Compound; System; Theory; Remark; Result
Ga dangling bond (backed by three N) with the Ga replaced by Ge, near the interface of SiO₂ on the polar faces of GaN; 0.6 Å into the GaN from its (0001) gallium-face interface with SiO₂ (interface 1); HSE; "one site in one model; this method missed its lab check"; ε(+1/0) − E_VBM, GaN 1.75 eV
an N vacancy with added 2 F near the interface of Si3N4 on the polar faces of GaN; 1.4 Å into the GaN from interface 1, the Ga face, (0001), of GaN against Si3N4; TASK; "one site in one model; a metastable level in HSE06; the defect moves or rebonds away from this site; the same calculation in HSE06 missed its lab check"; ε(0/-1) − E_VBM, GaN 2.42 eV